DFT results

Formula; Symmetry; Case; Theory; Remark; Formation enthalpy [eV]
La2Pd6Zn; P-3m1, no. 164; neutral boron interstitial (B_{i}), 27-atom cell, from the pure elements; r2SCAN+SOC; doubtful: it includes the strain energy of another functional's geometry; 1.00
In2GaTeSe2; -; neutral indium vacancy (V_{In}) (site 1 of 4) in a sheet, 36-atom cell, from the pure elements; DFT (r2SCAN); -; 3.54
B2 ScZn; -; neutral zinc vacancy (V_{Zn}), 32-atom cell, Sc-rich; DFT (LDA); doubtful: it includes the strain energy of another functional's geometry; 1.09
TiTaB3; Cmcm, no. 63; neutral tantalum vacancy (V_{Ta}), 50-atom cell, from the pure elements; MACE-MPA-0 (machine-learned potential); -; 4.10
In2PSb; Pm, no. 6; neutral indium vacancy (V_{In}) (site 5 of 6), 24-atom cell, from the pure elements; r2SCAN+D3(BJ)-ATM; -; 3.25
NbAu4Ag; P4/mmm, no. 123; neutral silver vacancy (V_{Ag}), 24-atom cell, from the pure elements; DFT-PBEsol; -; 0.85
La2Au4Ga3Sb; P-4m2; neutral Ga interstitial, 30-atom cell, from the pure elements; DFT (r2SCAN); -; 1.59
Mg4Pd2Sn5; P2/m; neutral Sn vacancy (site 2 of 3), 33-atom cell, from the pure elements; hybrid DFT (HSE06); doubtful: it includes the strain energy of another functional's geometry; 0.56